First-principles data

Within r2SCAN, an In atom (bonded to 5 O at 2.07 to 2.41 Å) in a-In–Ga–Zn–O with cation ratio In:Ga:Zn = 3:1:2 (defect-free, melt-quenched sample 4) (remark: such values missed their lab check, which had only other elements; a learned potential made the glass; the sign means little, as η is near 1) is found to have a quadrupole coupling constant C_Q of ¹¹⁵In of -268 MHz and a quadrupolar asymmetry parameter η<sub>Q</sub> of 0.96.